DFT results

Calculations on CsYSe4 (space group P4/nbm) with r²SCAN+rVV10 shifted to the HSE06 gap yield a refractive index at long wavelengths of 2.55, an electronic permittivity of 6.52, a refractive index at 589 nm of 2.82, a birefringence at long wavelengths of 0.485, a birefringence at 589 nm of 0.674 and an onset of direct absorption at 1 per μm of 2.47 eV.
Calculations on Cu2ZnSnSe3S (space group P1) with DFT (r2SCAN) yield an electrons per atom (filled shells, Sn 5p) of 2.0, an electrons per atom (filled shells, Se 4p) of 4.8, a band centre from the valence band top (filled shells, Se 4p) of -3.71 eV, an electrons per atom (filled shells, S 3p) of 4.9 and a band centre from the valence band top (filled shells, S 3p) of -4.28 eV.